Within HSE, the neutral silver vacancy (site 3 of 3) in La4Pd2Ag5 (P-1, no. 2) (33-atom cell, from the pure elements) (remark: doubtful: it includes the strain energy of another functional's geometry) is found to have a defect formation energy of 0.38 eV.
Neutral platinum on the indium site in ZrPtPdIn (F-43m, no. 216) (32-atom cell, from the pure elements) was studied in HSE (remark: doubtful: it includes the strain energy of another functional's geometry), where its defect formation energy equals 0.22 eV.
Within rVV10, neutral molybdenum on the tungsten site in WMo3N2 (P-4m2, no. 115) (24-atom cell, from the pure elements) (remark: doubtful: it includes the strain energy of another functional's geometry) is found to have a defect formation energy of -0.34 eV.
The neutral oxygen vacancy in GdPd2O4 (I41/a, no. 88) (28-atom cell, from the pure elements) was studied in r²SCAN, where its defect formation energy equals 2.50 eV.
Neutral vanadium on the molybdenum site in TaVMoC2 (R3m, no. 160) (35-atom cell, from the pure elements) was studied in r²SCAN+SOC, where its defect formation energy equals -0.77 eV.
The neutral nickel vacancy in RhCo5Ni2 (Pmmn, no. 59) (32-atom cell, from the pure elements) was studied in PET-OMat-S (machine-learned potential), where its defect formation energy equals 1.70 eV.
A neutral Cr vacancy (site 3 of 3) in V3Cr5 (Cmmm) (32-atom cell, V-rich) was studied in r²SCAN, where its defect formation energy equals 3.08 eV.
A neutral Ca vacancy (16-fold site) in Ca3Ag2Al7 (R-3m) (48-atom cell, from the pure elements) was studied in MACE-MPA-0 (machine-learned potential), where its defect formation energy equals 2.20 eV.
The neutral aluminum vacancy (4-fold site) in LaGaAl3 (I4mm, no. 107) (45-atom cell, from the pure elements) was studied in r²SCAN+D4 (remark: doubtful: it includes the strain energy of another functional's geometry), where its defect formation energy equals 0.89 eV.
Within HSE, a neutral Na vacancy in NaAlH4 (I41/a) (60-atom cell, from the pure elements) (remark: doubtful: it includes the strain energy of another functional's geometry) is found to have a defect formation energy of 4.68 eV.
Within HSE, a neutral Cu-on-Nb antisite in NbPd6Cu (P4/mmm) (32-atom cell, from the pure elements) (remark: doubtful: it includes the strain energy of another functional's geometry) is found to have a defect formation energy of 2.47 eV.
Within r²SCAN+SOC, a neutral Mo vacancy in Mo3Se3I (R-3) (28-atom cell, from the pure elements) (remark: doubtful: it includes the strain energy of another functional's geometry) is found to have a defect formation energy of 2.14 eV.